Calculated properties

| crystal | symmetry | method | D_calc [g/cm3] | energy above the lowest-energy combination of other phases [meV/atom] | E_coh per atom [eV per atom] |
|---|---|---|---|---|---|
| Ca2Cu5Co4AuGe4O24 | Fddd | DFT (r2SCAN) | 6.70 | 55 | 4.65 |